First-principles data

diamond-cubic Ge [Fd-3m, #227], vanadium in an interstitial position, at the measured lattice, charge +2, spin 3/2, about Td symmetry, nucleus: Ge with 4 Ge at 2.44 to 2.52 Å and 1 V at 2.58 Å, 2.58 Å from the atom with the most spin, mean of 4 alike by HSE06 (remark: the isotropic part lacks core polarization) → ⁷³Ge isotropic HF parameter a 4.88 MHz, ⁷³Ge anisotropic hf coupling A_aniso (A∥ = A_iso + 2A_aniso) 0.25 MHz